Relaxed structures from a DFT study of Ga on As's site near the interface of Al2O3 on In0.5Ga0.5As(110)

They can include metastable forms and reference structures, such as a clean host or a free molecule. Learned potentials proposed many of the starting structures, and made any amorphous part.

A periodic cell (Al60As53Ga31H4In24O90, net moment 2 μB), relaxed in HSE06:
262
Lattice="11.849 0 0 0 12.4576 0 0.4713 -0.3127 30.4117" pbc="T T T"
As 1.656 4.144 0.153
As 1.634 8.245 0.188
As 7.364 8.265 0.18
As 1.643 0 0.308
As 7.817 4.141 0.429
Ga 3.104 6.207 0.487
Ga 9.075 1.908 0.646
Ga 8.902 6.456 0.657
Ga 8.952 10.026 0.722
Ga 2.739 10.313 0.823
As 7.752 12.282 0.824
Ga 2.772 2.116 0.876
H 8.575 12.291 2.1
In 0.234 4.141 2.362
In 0.284 8.23 2.436
In 6.127 4.177 2.499
In 6.072 8.224 2.467
In 0.181 12.374 2.49
As 10.501 2.043 2.623
As 4.474 2.13 2.63
As 4.453 6.178 2.576
As 10.45 6.209 2.553
As 4.423 10.271 2.606
As 10.466 10.255 2.633
In 5.856 12.411 2.695
As 1.738 -0.045 4.618
Ga 9.015 2.032 4.643
As 1.703 4.131 4.581
As 7.672 4.119 4.617
Ga 9.048 6.198 4.629
As 1.748 8.231 4.615
As 7.645 8.255 4.581
Ga 9.009 10.329 4.649
As 7.613 -0.043 4.665
Ga 3.076 2.067 4.7
Ga 3.138 6.168 4.653
Ga 3.081 10.32 4.688
In 0.14 -0.035 6.692
As 10.383 2.03 6.714
In 0.125 4.111 6.678
In 6.076 4.107 6.71
As 4.477 6.174 6.718
As 10.384 6.185 6.715
In 0.125 8.261 6.668
In 6.065 8.252 6.68
As 4.476 10.335 6.719
As 10.39 10.349 6.696
In 6.053 -0.031 6.77
As 4.456 2.045 6.76
As 1.717 -0.041 8.783
As 7.652 -0.034 8.831
Ga 3.087 2.036 8.842
Ga 9.019 2.037 8.794
As 1.718 4.117 8.785
As 7.646 4.105 8.809
Ga 3.091 6.198 8.766
Ga 9.009 6.188 8.787
As 1.707 8.266 8.752
As 7.666 8.273 8.754
Ga 3.084 10.337 8.765
Ga 9.025 10.352 8.761
As 4.478 6.205 10.797
In 6.073 8.261 10.83
In 11.975 8.291 10.845
As 4.491 10.341 10.789
As 10.359 10.354 10.831
In 6.039 -0.015 10.904
In 11.982 -0.039 10.873
As 4.417 2.029 10.937
As 10.373 2.035 10.884
In 6.024 4.097 10.883
In 11.935 4.135 10.852
As 10.363 6.215 10.879
Ga 3.035 6.245 12.801
Ga 8.912 10.357 12.845
Ga 8.967 2.034 12.945
Ga 1.868 4.092 12.934
Ga 8.98 6.176 12.949
As 1.747 8.322 12.89
Ga 3.176 10.328 12.863
As 1.744 12.321 12.94
As 7.578 -0.012 13.014
As 7.591 4.112 12.991
As 7.603 8.238 12.952
Ga 3.045 1.939 13.073
In 11.85 -0.134 14.885
As 10.446 2.028 14.946
As 4.352 6.164 14.93
In 11.947 8.322 14.923
As 10.26 10.28 14.859
As 4.583 10.386 14.887
As 10.431 6.175 14.977
In 5.993 8.203 15.042
In 5.968 4.083 15.085
In 12.013 4.08 15.051
As 4.469 1.962 15.166
In 6.249 -0.021 15.325
Ga 2.619 6.447 16.676
Ga 3.008 10.289 16.737
As 1.617 -0.1 16.926
As 7.891 3.862 16.943
Ga 8.934 10.261 16.934
Ga 2.818 2.015 17.025
Ga 9.013 6.04 16.999
As 1.365 8.465 17.135
As 7.569 8.078 17.17
Ga 9.548 1.823 17.262
As 1.495 4.243 17.323
As 7.834 -0.014 17.444
H 3.953 10.382 18.011
H 7.133 3.99 18.247
O 3.586 6.626 18.323
O 10.332 9.967 18.299
O 10.771 2.79 18.448
O 9.957 5.524 18.849
O 3.396 1.438 18.909
O 10.467 0.451 19.067
O 4.977 4.048 19.143
Al 11.307 4.4 19.072
Al 10.985 11.32 19.218
Al 2.097 0.126 19.293
Al 3.789 5.272 19.4
Al 3.859 7.837 19.568
Al 7.037 8.43 19.621
O 5.162 9.014 19.584
Al 9.735 9.088 19.735
O 8.044 9.858 19.694
O 0.793 11.16 19.739
O 8.758 7.646 19.877
Al 11.156 1.795 19.958
Al 4.016 2.67 19.999
O 6.263 11.556 20.071
O 2.776 4.073 20.235
O 1.1 1.347 20.275
Al 8.993 6.011 20.252
O 2.296 8.354 20.345
Al 4.853 10.6 20.335
O 3.198 11.265 20.256
O 5.932 2.287 20.426
Al 6.231 4.004 20.404
O 0.719 5.699 20.424
O 7.341 5.369 20.537
O 4.519 6.489 20.515
Al 1.888 10.092 20.54
O 10.934 3.59 20.725
O 11.28 8.52 20.678
Al 6.31 0.662 20.77
O 10.066 10.715 20.774
Al 8.094 11.183 20.772
Al 0.789 7.384 20.904
O 8.039 0.507 21.122
O 6.691 7.933 21.393
Al 1.658 4.607 21.494
Al 5.927 6.31 21.604
O 10.664 1.189 21.699
O 3.54 2.134 21.682
Al 1.849 1.777 21.799
O 5.437 4.494 21.919
O 9.826 5.914 21.869
Al 11.18 9.93 21.979
O 5.232 0.399 22.083
O 4.973 10.174 22.109
Al 9.008 1.394 22.238
Al 10.214 4.182 22.237
O 1.188 9.944 22.156
O 7.75 10.469 22.401
O 1.132 3.193 22.522
Al 6.448 9.241 22.549
O 8.743 3.127 22.61
O 2.616 5.426 22.724
O 0.568 7.069 22.716
O 1.409 0.495 22.968
Al 4.814 1.958 23
Al 10.629 7.137 23
Al 11.462 0.41 23.063
O 5.185 6.581 23.172
O 10.424 8.865 23.19
Al 4.753 11.593 23.242
Al 4.313 5.017 23.338
O 11.039 11.228 23.296
O 8.938 0.422 23.717
O 11.128 4.371 23.721
Al 1.96 9.654 23.722
O 2.884 8.171 23.833
O 6.444 1.954 23.89
Al 1.959 6.609 23.917
O 4.272 3.405 24.047
Al 7.95 11.374 23.953
Al 7.592 3.284 24.112
O 3.2 10.887 24.137
O 4.084 0.723 24.164
O 6.13 8.717 24.18
O 6.252 11.676 24.192
Al 0.463 2.982 24.299
O 11.177 1.546 24.373
Al 4.519 7.637 24.402
Al 2.341 0.558 24.49
O 10.12 6.694 24.619
Al 10.716 10.029 24.599
O 6.93 4.738 24.656
O 3.59 6.017 24.909
O 0.693 9.677 24.915
O 2.059 2.23 24.962
O 8.865 10.267 24.956
Al 9.501 1.269 25.229
Al 5.996 0.656 25.272
Al 11.231 5.324 25.26
O 8.816 2.904 25.351
O 0.901 6.387 25.389
Al 3.69 2.78 25.58
O 12.088 3.831 25.856
Al 6.548 8.491 25.897
O 2.048 -0.205 26.043
O 7.714 0.458 25.956
Al 3.32 11.026 25.976
O 7.522 6.997 26.069
Al 9.27 7.018 26.149
O 4.816 8.16 26.121
O 5.012 1.794 26.338
Al 6.847 5.296 26.284
O 4.928 11.46 26.304
O 10.771 10.309 26.373
Al 3.776 5.605 26.64
O 2.989 3.98 26.738
O 10.194 5.636 26.755
O 2.519 9.706 26.821
Al 0.652 9.941 26.768
Al 8.981 10.087 26.779
O 10.081 1.403 26.877
O 7.134 9.804 26.913
O 5.367 5.425 27.068
Al 1.178 6.81 27.135
Al 8.978 3.036 27.153
Al 1.319 3.661 27.25
O 9.448 8.358 27.273
O 2.894 6.957 27.428
O 7.723 4.291 27.481
Al 3.734 8.559 27.509
O 12.149 8.268 27.577
Al 7.918 0.329 27.719
Al 5.757 10.722 27.68
Al 1.758 0.312 27.826
O 0.942 1.969 27.82
O 0.739 5.263 27.943
O 0.498 11.45 27.957
O 9.07 11.455 27.97
Al 4.961 1.196 28.08
O 3.395 0.537 28.24
Al 11.083 1.845 28.236
O 6.283 -0.137 28.291
O 8.04 1.976 28.272
O 10.4 3.495 28.306
Al 10.853 5.198 28.34
O 4.74 9.57 28.469
Al 10.661 8.243 28.609
Al 10.719 11.471 28.772
Al 6.95 3.303 28.853
O 5.432 2.552 29.025
O 10.509 6.595 29.338
O 10.695 0.697 29.492
O 10.579 9.803 29.476
H 4.647 5.901 29.745

A periodic cell (Al60As53Ga31H4In24O90, charge -1, net moment 1 μB), relaxed in HSE06:
262
Lattice="11.849 0 0 0 12.4576 0 0.4713 -0.3127 30.4117" pbc="T T T"
As 1.622 4.13 0.165
As 1.607 8.237 0.197
As 7.355 8.272 0.172
As 1.613 12.44 0.321
As 7.809 4.157 0.439
Ga 3.073 6.191 0.495
Ga 9.066 1.923 0.65
Ga 8.896 6.47 0.663
Ga 8.938 10.042 0.716
Ga 2.713 10.3 0.848
As 7.735 12.294 0.82
Ga 2.73 2.098 0.896
H 8.549 12.304 2.1
In 0.205 4.128 2.381
In 0.257 8.22 2.449
In 6.099 4.162 2.502
In 6.051 8.208 2.463
In 0.148 12.358 2.507
As 10.471 2.03 2.638
As 4.444 2.112 2.634
As 4.424 6.163 2.578
As 10.425 6.2 2.562
As 10.431 10.241 2.642
As 4.396 10.252 2.625
In 5.829 12.394 2.699
As 1.663 4.103 4.595
As 7.633 4.088 4.621
Ga 9.011 6.17 4.638
As 1.715 8.201 4.623
As 7.6 8.225 4.59
As 1.701 12.384 4.632
Ga 3.04 2.041 4.71
Ga 8.98 2.002 4.66
Ga 3.105 6.135 4.662
Ga 3.042 10.291 4.713
Ga 8.967 10.297 4.661
As 7.571 12.385 4.675
As 10.345 1.989 6.723
In 6.027 4.065 6.716
In 11.948 4.069 6.716
As 4.424 6.128 6.733
As 10.343 6.139 6.713
In 6.008 8.213 6.693
In 11.934 8.214 6.679
As 10.354 10.305 6.699
In 11.95 12.381 6.713
As 4.401 2.007 6.773
As 4.419 10.293 6.751
In 5.994 12.383 6.782
As 1.666 -0.091 8.808
Ga 8.961 1.968 8.8
As 7.604 4.047 8.799
Ga 3.026 6.112 8.791
Ga 8.952 6.141 8.782
As 1.662 8.202 8.762
As 7.617 8.229 8.752
Ga 3.026 10.281 8.816
Ga 8.986 10.298 8.769
As 7.6 12.354 8.83
Ga 3.012 2.009 8.858
As 1.611 4.061 8.856
As 4.455 6.144 10.793
As 10.291 6.127 10.849
In 6.028 8.203 10.834
As 10.324 10.283 10.84
In 5.979 -0.084 10.904
In 11.933 -0.092 10.909
As 4.37 1.955 10.927
As 10.288 1.954 10.876
In 5.968 4.018 10.863
In 11.919 8.193 10.852
As 4.432 10.269 10.851
In 11.867 4.044 11.046
Ga 3.06 6.093 12.838
Ga 8.861 10.298 12.846
Ga 8.899 1.922 12.942
Ga 1.831 4.032 12.891
Ga 8.885 6.083 12.896
As 1.74 8.193 12.864
Ga 3.104 10.245 12.943
As 7.485 -0.112 13.042
As 7.522 4.008 12.977
As 7.554 8.175 12.959
As 1.742 12.286 12.955
Ga 3.031 1.947 13.101
In 11.826 8.165 14.778
As 10.255 10.217 14.832
As 10.42 1.931 14.926
As 10.317 6.046 14.914
In 11.865 12.249 14.902
In 11.964 4.002 14.965
As 4.361 6.124 14.959
As 4.489 10.262 15.042
In 5.926 4.023 15.09
In 5.997 8.139 15.084
As 4.47 1.879 15.185
In 6.195 -0.118 15.393
Ga 2.558 6.328 16.641
Ga 2.753 9.929 16.756
As 7.863 3.841 16.937
Ga 8.985 10.239 16.931
Ga 2.821 1.934 17.015
Ga 8.985 6.023 16.99
As 1.655 12.21 16.977
As 1.069 8.183 17.064
Ga 9.486 1.826 17.204
As 7.596 8.075 17.192
As 1.449 4.136 17.279
As 7.853 -0.065 17.457
H 3.483 9.476 18.22
H 7.137 3.887 18.265
O 3.538 6.655 18.256
O 10.39 9.974 18.308
O 10.698 2.763 18.428
O 9.948 5.526 18.822
O 3.415 1.465 18.916
Al 11.267 4.363 18.996
O 10.485 0.437 19.096
O 4.988 4.115 19.119
Al 11.047 11.328 19.216
Al 2.129 0.148 19.313
Al 3.822 5.372 19.393
Al 3.871 8.005 19.362
Al 7.084 8.481 19.634
O 5.279 9.1 19.595
O 8.099 9.902 19.706
Al 9.781 9.122 19.753
O 0.841 11.185 19.791
Al 11.158 1.802 19.942
O 8.806 7.683 19.881
Al 4.027 2.74 19.974
O 6.317 11.615 20.094
O 2.813 4.148 20.22
Al 9.021 6.045 20.239
O 3.273 11.282 20.224
O 1.118 1.382 20.263
O 2.321 8.391 20.325
O 5.951 2.353 20.43
Al 6.246 4.074 20.372
O 0.756 5.759 20.449
O 4.574 6.642 20.402
Al 4.931 10.641 20.389
O 7.365 5.422 20.516
Al 1.959 10.116 20.551
O 10.955 3.615 20.687
O 11.315 8.555 20.707
Al 6.349 0.728 20.772
O 10.113 10.749 20.786
Al 8.148 11.243 20.764
Al 0.842 7.434 20.904
O 8.077 0.573 21.127
O 6.758 7.987 21.413
Al 1.691 4.666 21.479
Al 5.916 6.403 21.552
O 10.699 1.239 21.705
O 3.561 2.185 21.663
Al 1.869 1.829 21.781
O 5.422 4.589 21.868
O 9.866 5.954 21.855
Al 11.231 9.973 21.984
O 5.265 0.451 22.083
O 5.022 10.223 22.15
Al 9.046 1.453 22.241
Al 10.267 4.228 22.21
O 1.243 9.986 22.167
O 7.79 10.533 22.405
O 1.159 3.245 22.505
O 8.787 3.185 22.609
Al 6.506 9.286 22.565
O 2.642 5.476 22.726
O 0.608 7.133 22.731
O 1.444 0.546 22.958
Al 4.837 2.014 22.977
Al 10.666 7.188 22.983
Al 11.499 0.456 23.061
O 5.189 6.656 23.134
O 10.459 8.916 23.2
Al 4.341 5.08 23.316
O 11.083 11.275 23.304
Al 4.793 11.654 23.261
O 8.974 0.48 23.721
O 11.166 4.415 23.708
Al 1.994 9.703 23.733
O 6.481 2.023 23.873
Al 1.989 6.663 23.914
O 2.918 8.226 23.857
O 4.308 3.462 24.026
Al 7.989 11.431 23.953
Al 7.64 3.349 24.101
O 3.223 10.953 24.143
O 4.118 0.785 24.156
O 6.178 8.759 24.193
O 6.292 11.747 24.206
Al 0.499 3.032 24.285
O 11.217 1.594 24.371
Al 4.556 7.686 24.4
Al 2.376 0.598 24.481
O 10.154 6.736 24.606
Al 10.748 10.077 24.602
O 6.955 4.79 24.652
O 2.093 2.277 24.947
O 3.637 6.062 24.905
O 0.726 9.728 24.925
O 8.897 10.326 24.961
Al 9.546 1.328 25.226
Al 11.267 5.37 25.247
Al 6.058 0.75 25.251
O 8.854 2.962 25.347
O 0.938 6.429 25.392
Al 3.722 2.83 25.557
O 12.122 3.876 25.846
Al 6.582 8.53 25.908
O 2.076 -0.151 26.043
O 7.75 0.531 25.957
Al 3.337 11.07 25.984
O 7.556 7.035 26.073
Al 9.306 7.057 26.139
O 4.85 8.2 26.124
O 5.039 1.839 26.325
Al 6.877 5.339 26.285
O 4.946 11.475 26.312
O 10.798 10.344 26.379
Al 3.81 5.648 26.634
O 3.02 4.022 26.725
O 10.232 5.677 26.746
O 2.544 9.747 26.832
Al 0.678 9.977 26.775
Al 9.01 10.128 26.781
O 10.118 1.458 26.876
O 7.166 9.843 26.922
O 5.399 5.467 27.072
Al 1.209 6.849 27.137
Al 9.01 3.08 27.154
Al 1.349 3.7 27.241
O 9.477 8.395 27.267
O 2.926 6.998 27.426
O 7.754 4.332 27.478
Al 3.766 8.599 27.508
O 12.175 8.305 27.58
Al 7.943 0.374 27.718
Al 5.781 10.756 27.685
Al 1.78 0.355 27.822
O 0.966 2.01 27.815
O 0.772 5.3 27.942
O 0.521 11.492 27.955
O 9.097 11.502 27.964
Al 4.981 1.233 28.069
O 3.415 0.577 28.249
Al 11.109 1.89 28.246
O 6.308 -0.097 28.284
O 8.072 2.018 28.271
O 10.426 3.54 28.311
Al 10.885 5.24 28.337
O 4.774 9.596 28.478
Al 10.685 8.277 28.61
Al 6.974 3.342 28.847
Al 10.742 11.509 28.776
O 5.455 2.594 29
O 10.525 6.63 29.335
O 10.71 0.735 29.493
O 10.588 9.838 29.473
H 4.605 5.885 29.742

A periodic cell (Al60As53Ga31H4In24O90, charge -2), relaxed in HSE06:
262
Lattice="11.849 0 0 0 12.4576 0 0.4713 -0.3127 30.4117" pbc="T T T"
As 1.643 4.121 0.127
As 1.615 8.229 0.187
As 7.364 8.27 0.165
As 1.625 12.431 0.309
As 7.817 4.157 0.439
Ga 3.087 6.187 0.476
Ga 9.072 1.921 0.648
Ga 8.902 6.469 0.663
Ga 8.944 10.04 0.714
Ga 2.73 10.291 0.827
As 7.741 12.29 0.81
Ga 2.748 2.09 0.867
H 8.553 12.302 2.092
In 0.218 4.123 2.343
In 0.268 8.213 2.443
In 6.108 4.157 2.502
In 6.06 8.204 2.458
In 0.159 12.352 2.498
As 10.483 2.026 2.626
As 4.456 2.104 2.607
As 4.434 6.158 2.56
As 10.435 6.192 2.553
As 4.401 10.244 2.613
As 10.442 10.235 2.633
In 5.838 12.384 2.695
As 1.674 4.096 4.549
As 7.643 4.081 4.615
Ga 3.116 6.128 4.646
Ga 9.021 6.163 4.637
As 1.723 8.192 4.615
As 7.609 8.218 4.581
As 1.709 12.377 4.62
Ga 3.051 2.033 4.684
Ga 8.989 1.993 4.655
Ga 3.049 10.283 4.707
Ga 8.98 10.288 4.657
As 7.582 12.374 4.664
As 4.414 1.994 6.738
As 10.35 1.981 6.711
In 0.107 4.06 6.667
In 6.034 4.058 6.715
As 4.434 6.125 6.712
As 10.35 6.13 6.708
In 6.019 8.206 6.692
In 11.945 8.202 6.68
As 4.421 10.283 6.745
As 10.366 10.294 6.691
In 0.108 12.375 6.71
In 6.002 12.369 6.774
As 7.625 8.219 8.749
Ga 3.024 2.004 8.825
Ga 8.967 1.958 8.804
As 7.611 4.04 8.792
As 1.623 4.051 8.778
Ga 3.032 6.1 8.774
Ga 8.966 6.13 8.797
As 1.663 8.192 8.765
Ga 3.026 10.274 8.819
Ga 8.994 10.285 8.765
As 7.611 12.338 8.813
As 1.667 12.362 8.804
As 4.452 6.138 10.779
In 6.025 8.193 10.832
As 10.317 10.274 10.842
In 5.995 -0.099 10.894
In 11.917 -0.092 10.908
As 4.397 1.932 10.875
As 10.297 1.972 10.866
In 5.965 4.014 10.857
As 10.311 6.082 10.852
In 11.905 8.174 10.86
As 4.429 10.263 10.853
In 11.968 4.018 11.008
Ga 3.023 6.061 12.813
Ga 8.896 6.072 12.909
As 1.724 8.185 12.87
Ga 3.07 10.248 12.938
Ga 8.847 10.298 12.856
As 1.731 12.302 12.945
As 7.487 -0.099 13.044
Ga 8.92 1.935 12.955
Ga 3.001 1.997 13.002
Ga 1.763 4.043 12.954
As 7.511 4.007 12.976
As 7.549 8.166 12.961
In 11.794 8.151 14.782
As 10.254 10.234 14.836
As 10.431 2.01 14.939
As 10.299 6.026 14.947
As 4.324 6.12 14.95
In 11.833 12.302 14.885
In 12.075 4.061 14.966
As 4.472 10.267 15.032
In 5.887 4.019 15.078
In 5.965 8.132 15.081
As 4.418 1.882 15.15
In 6.163 -0.096 15.391
Ga 2.53 6.32 16.652
Ga 2.737 9.935 16.75
As 7.817 3.858 16.933
Ga 8.968 10.246 16.93
Ga 2.788 1.949 17.009
Ga 8.941 6.042 16.975
As 1.625 12.213 16.978
Ga 9.412 1.835 17.147
As 1.055 8.189 17.065
As 7.565 8.091 17.199
As 1.421 4.139 17.371
As 7.82 -0.065 17.462
H 3.474 9.483 18.221
H 7.096 3.876 18.265
O 3.534 6.67 18.255
O 10.379 9.962 18.315
O 10.622 2.721 18.42
O 9.921 5.511 18.82
O 3.411 1.464 18.922
Al 11.209 4.312 18.945
O 10.458 0.405 19.138
O 4.971 4.121 19.121
Al 11.052 11.313 19.212
Al 2.125 0.155 19.305
Al 3.794 5.374 19.386
Al 3.867 8.013 19.364
Al 7.076 8.485 19.636
O 5.271 9.107 19.612
O 8.094 9.902 19.72
Al 9.774 9.119 19.764
O 0.842 11.18 19.796
Al 11.137 1.786 19.933
O 8.8 7.682 19.89
Al 4.017 2.742 19.974
O 6.317 11.617 20.108
Al 9.017 6.043 20.239
O 3.275 11.296 20.238
O 1.105 1.378 20.261
O 2.823 4.148 20.256
O 2.332 8.409 20.345
O 5.945 2.362 20.437
Al 6.232 4.085 20.367
O 4.563 6.639 20.404
Al 4.928 10.648 20.401
O 7.355 5.429 20.524
O 0.791 5.795 20.511
Al 1.965 10.13 20.561
O 10.95 3.613 20.669
O 11.31 8.552 20.733
Al 6.352 0.737 20.767
O 10.107 10.738 20.799
Al 8.154 11.25 20.766
Al 0.86 7.459 20.94
O 8.078 0.581 21.132
O 6.75 7.991 21.421
Al 1.699 4.675 21.499
Al 5.906 6.407 21.551
O 10.7 1.25 21.717
O 3.556 2.172 21.665
Al 1.86 1.829 21.773
O 5.421 4.591 21.879
O 9.872 5.958 21.858
Al 11.225 9.974 21.993
O 5.284 0.462 22.095
Al 9.047 1.462 22.243
Al 10.287 4.232 22.198
O 1.239 9.993 22.175
O 5.022 10.236 22.168
O 7.786 10.54 22.414
O 1.158 3.243 22.511
O 8.799 3.197 22.61
Al 6.504 9.291 22.57
O 2.64 5.474 22.762
O 0.615 7.169 22.772
O 1.443 0.547 22.958
Al 4.838 2.027 22.968
Al 10.669 7.197 22.984
Al 11.5 0.46 23.064
O 5.186 6.664 23.139
O 10.449 8.923 23.217
Al 4.343 5.085 23.325
O 11.08 11.28 23.315
Al 4.802 11.67 23.274
O 8.972 0.489 23.724
O 11.173 4.417 23.709
Al 1.991 9.707 23.737
O 6.494 2.048 23.867
Al 1.993 6.673 23.934
O 2.926 8.236 23.879
O 4.312 3.466 24.032
Al 7.992 11.437 23.954
Al 7.659 3.373 24.094
O 3.21 10.972 24.144
O 4.125 0.798 24.157
O 6.182 8.765 24.204
O 6.299 11.768 24.228
Al 0.506 3.031 24.287
O 11.22 1.595 24.378
Al 4.563 7.689 24.413
Al 2.383 0.587 24.478
O 10.159 6.735 24.609
Al 10.747 10.083 24.611
O 6.963 4.803 24.657
O 3.65 6.07 24.923
O 0.728 9.736 24.935
O 2.096 2.267 24.95
O 8.895 10.339 24.973
Al 6.097 0.801 25.23
Al 9.552 1.337 25.226
Al 11.274 5.37 25.247
O 8.864 2.975 25.348
O 0.944 6.429 25.409
Al 3.723 2.82 25.553
O 12.132 3.876 25.849
Al 6.586 8.533 25.918
O 2.078 -0.153 26.048
O 7.764 0.557 25.962
Al 3.326 11.056 25.988
O 7.56 7.037 26.08
Al 9.311 7.054 26.14
O 4.858 8.198 26.141
O 5.054 1.837 26.321
Al 6.882 5.341 26.292
O 4.93 11.421 26.329
O 10.798 10.338 26.389
Al 3.819 5.642 26.646
O 3.028 4.016 26.727
O 10.234 5.673 26.747
O 2.54 9.735 26.844
Al 0.677 9.972 26.783
Al 9.011 10.126 26.79
O 10.124 1.464 26.877
O 7.171 9.838 26.94
O 5.408 5.46 27.087
Al 9.017 3.08 27.156
Al 1.357 3.698 27.248
Al 1.216 6.847 27.151
O 9.479 8.391 27.269
O 2.933 6.992 27.439
O 7.761 4.331 27.482
Al 3.771 8.595 27.524
O 12.176 8.3 27.586
Al 7.944 0.375 27.721
Al 5.776 10.742 27.699
Al 1.785 0.353 27.825
O 0.97 2.006 27.814
O 0.775 5.298 27.948
O 0.524 11.489 27.956
O 9.099 11.505 27.965
Al 4.99 1.231 28.063
O 3.42 0.59 28.247
Al 11.115 1.89 28.247
O 6.309 -0.102 28.279
O 8.079 2.018 28.277
O 10.432 3.539 28.316
Al 10.889 5.238 28.337
O 4.778 9.582 28.509
Al 10.685 8.274 28.612
Al 10.746 11.508 28.774
Al 6.981 3.342 28.851
O 5.463 2.59 28.997
O 10.53 6.627 29.335
O 10.718 0.732 29.49
O 10.591 9.837 29.469
H 4.617 5.888 29.722
